Computed values

Crystal  Case  Theory  Remark  log10 of the Cu(111)/Al2O3 uptake rate ratio at 150 °C  log10 of the Cu(111)/Al2O3 uptake rate ratio at 250 °C  log10 of the Cu(111)/Al2O3 uptake rate ratio at 350 °C
clean Cu(111) vs. amorphous Al2O3 with 7.2 OH/nm²  initial uptake of Hf(NO3)4 with no inhibitor, precursor pressure of 10 Pa  transition-state theory on r2SCAN+rVV10 (no better than guessing on published processes)  this method missed its lab check on sticking probabilities; first steps on ideal surfaces, not a film's selectivity; one patch of a glass that a learned potential made; the slab has a lower form; this approach missed its lab check on selectivity; uptake on Al2O3 may be too high; uptake on Cu(111) may be too high  0.0  0.0  0.0